Calculated properties

LAK on r²SCAN geometries run on amorphous InGaZnO4 (cooled at 270 K/ps), In atom (with a share of the trapped electrons; neighbours O at 2.05, 2.12, 2.17 and 2.18 Å; nearest metal In at 3.05 Å; 4.28 Å from the defect) at interstitial H (charge -1; as a hydroxyl; nearest metals Zn at 2.3 Å, In at 2.5 Å, In at 2.6 Å, In at 2.7 Å and In at 2.9 Å) (remark: such values missed their lab check, which had only other elements; a learned potential made the glass; metals trap two of the electrons, and in HSE06 such forms are almost never as stable as charge +1) finished: quadrupole coupling C_Q of ¹¹⁵In = 275 MHz, field-gradient asymmetry η = 0.44
r²SCAN with semicore states run on a-In-Zn-O (cation ratio In:Zn = 1:1), Zn atom (bonded to 4 O at 1.97 to 2.05 Å), defect-free, melt-quenched sample 1 (remark: such values missed their lab check; a learned potential made the glass) finished: quadrupole coupling C_Q of ⁶⁷Zn = 31.4 MHz